First-principles data

amorphous InGaZnO4 (cooled at 270 K/ps), H atom (neighbours Ga at 1.70 Å (which has 3 O), Zn at 1.76 Å (3 O); nearest O at 2.59 and 2.73 Å) at an O vacancy holding one H (charge -1; as H on metal; the missing O was bonded to 1 In, 1 Ga and 2 Zn; nearest metals Ga at 1.9 Å, Zn at 2.1 Å, In at 2.3 Å, Ga at 2.4 Å and Zn at 2.5 Å) by LAK on r²SCAN geometries (remark: such values missed their lab check, which had only other elements; a learned potential made the glass; metals trap two of the electrons, and in HSE06 such forms are almost never as stable as charge +1) -> C_Q (e²qQ/h) of ²H 0.068 MHz, quadrupolar asymmetry 0.18